First-principles data

At the PBEsol level, the band of the rock of CH3 bonded to C (mixed with the C-C stretch of CH3 bonded to C; N-C stretch of CH3 bonded to N; the 3rd highest in wavenumber of 4 such; one mode per cell) at the reacting site after the step Si-H* + Hf(NEtMe)4 → Si-Hf(NEtMe)3* + HNEtMe on H-passivated Si(100)-2×1 surface made up of H–Si–Si–H dimers (cell area 1.2 nm²) (remark: not checked against measurements; the product may have lower forms) shows an infrared intensity per cell for polarization perpendicular to the surface of 0.2 km/mol.
According to PBEsol, the band of the umbrella of CH3 bonded to C (3 modes per cell) at the reacting site after the step N-H* + Hf(NEtMe)4 → N-Hf(NEtMe)3* + HNEtMe on alpha-cristobalite SiO2 (101) surface carrying 4.9 × 10¹⁴ NH2/cm² (cell area 1.6 nm²) (remark: not checked against measurements; one of several forms of this termination; the product may have lower forms) has an infrared intensity per cell for polarization perpendicular to the surface of 2.6 km/mol.